Simulation summary

crystal & symmetry & system & method & electronic DOS in a window of about ±0.2 eV centered on the Fermi energy [states/eV per atom] \\
\hline
Pd3P & Pnma & (010) slab, slab thickness = 11.1 Å & DFT-PBEsol & 0.339 \\